At the DFT (r2SCAN) level, BaAu3As (I4mm) shows a worst-axis ρ_0λ of 30.9 ×10⁻¹⁶ Ω m². At the r²SCAN+rVV10 level, BiSn4TeSe2 (P2/m, No. 10) shows a worst-axis ρ_0λ of 23.0 ×10⁻¹⁶ Ω m². According to DFT (r2SCAN), IrCuGa (P-6m2) has a worst-axis ρ_0λ of 12.0 ×10⁻¹⁶ Ω m². According to DFT (r2SCAN), Li3PaPu2Se6 (C2/m, No. 12) has a worst-axis ρ_0λ of 295 ×10⁻¹⁶ Ω m² and a transport spin polarization of 100 %. At the r²SCAN+rVV10 level, La4SiAs2Se (P2/m, No. 10) shows a worst-axis ρ_0λ of 130 ×10⁻¹⁶ Ω m². According to DFT (r2SCAN), Y2Ni2Si2C (C2/m) has a worst-axis ρ_0λ of 21.3 ×10⁻¹⁶ Ω m². According to DFT (r2SCAN), ScZn5 (P6/mmm) has a worst-axis ρ_0λ of 14.1 ×10⁻¹⁶ Ω m². At the DFT (r2SCAN) level, PdAg4Au2 (Cmmm, No. 65) shows a worst-axis ρ_0λ of 22.6 ×10⁻¹⁶ Ω m².